First-principles data

1. α-cristobalite SiO2(101) with 4.9 single silanols per nm², band of the Si-O stretch of OH bonded to Hf and Si (one mode per cell) at the reacting site before the step O-HfCl3* + HCOOH → O-HfCl2(O2CH)* + HCl (earlier: HfCl4 binds at O-H and loses Cl as HCl), 1.6 nm² cell: GGA-PBEsol (remark: such values missed their lab check in r2SCAN+rVV10; less sure, as it couples to atoms that were held) harmonic normal-mode frequency 807 1/cm